Calculated properties

- amorphous InGaZnO4 cooled from the melt at 270 K/ps, Zn atom (neighbours O at 1.92, 1.96 and 1.97 Å; H at 1.78 Å; nearest metal Ga at 2.97 Å; 1.78 Å from the defect) at an O vacancy holding one H (charge +1; as H on metal; the missing O was bonded to 2 In and 2 Zn; nearest metals Zn at 2.0 Å, Zn at 2.0 Å, In at 2.1 Å, Zn at 3.2 Å and Ga at 3.3 Å): LAK on r2SCAN geometries (remark: such values missed their lab check; a learned potential made the glass; includes a lasting rearrangement of the glass) C_Q (e²qQ/h) of ⁶⁷Zn -13.6 MHz, quadrupolar asymmetry parameter η_Q 0.59